| Compound | Space group | Case | Theory | WF [eV] |
|---|---|---|---|---|
| ZrTa₂Al₄ | I4/mmm | (101) surface, 8.4 Å thick | DFT-r2SCAN | 4.5 |
| SrMg₂InSn | I4mm | (100) surface, 7.0 Å thick | DFT-PBEsol | 3.6 |
| Nb₂AuC | R3m | (112̄0) surface, 6.2 Å thick | BLYP | 2.8 |
| YScMn₂CSi₂ | Cm | (010) surface, 3.7 Å thick | DFT-r2SCAN | 3.7 |
| ZnIr₂Sn₂ | P3̄m1 | (101̄1) surface, 12.4 Å thick | r2SCAN+rVV10 | 4.7 |
| Mg₂PdAl | P6₃/mmc | (0001) surface, 8.6 Å thick | DFT-HSE06 | 3.0 |
| TiVGe | P4/nmm | (001) surface, 14.0 Å film | r2SCAN+D3(BJ) | 3.3 |
| MgYAl4 | P-3m1 | (10-10) surface, 4.8 Å film | DFT-HSE06 | 3.5 |
| Mo₄InGeC₂ | P6̄m2 | (112̄0) surface, 7.8 Å thick | DFT-HSE06 | 4.2 |
| V₇Mo₂ | C2/m | (100) surface, 17.9 Å thick | DFT-r2SCAN | 3.8 |
| AuSn2 | C2/c | (001) surface, 6.4 Å film | DFT-PBEsol | 4.3 |
| SrNi2Si2N | I4/mmm | (100) surface, 9.5 Å film | DFT-r2SCAN | 3.5 |
| TaCo₂B₄ | Immm | (001) surface, 6.2 Å thick | DFT (LDA) | 5.4 |
| K₂IrO₄ | C2/m | (001) surface, 17.4 Å thick | DFT-r2SCAN | 3.2 |
| Fe₇Ni₃ | - | (100)-oriented slab, ~13 Å thick ({110} of the parent cubic lattice), outermost Fe replaced by Ru | BLYP | 4.0 |
| VCu₂ | P6/mmm | (101̄0) surface, 7.2 Å thick | optB86b-vdW | 5.2 |
| BaPdGe₃ | - | (100)-oriented slab, ca. 9 Å thick, outermost palladium exchanged for nickel | DFT-HSE06 | 3.7 |
| Co2Pd2Ni | I4mm | (110) surface, 5.5 Å film | HSEsol | 4.7 |
| NbV₂Mo | P4/mmm | (110) surface, 8.7 Å thick | optB88-vdW | 4.9 |
| AsP | C2/m | nanosheet, 5 monolayers | rVV10 | 4.5 |
| SrScSn | - | (100)-oriented slab, around 7 Å in thickness, indices relative to the ordered structure's axes, outermost Sc exchanged for Zr | rev-vdW-DF2 | 3.6 |
| Y2Co3Ge | P63/mmc | (10-10) surface, 9.0 Å film | DFT-PBEsol | 3.0 |
| NbWO4 | I41md | (110) surface, 7.3 Å film | DFT-r2SCAN | 4.9 |
| CaIrGaAl | R3m | (112̄0) surface, 12.8 Å thick | DFT (LDA) | 4.3 |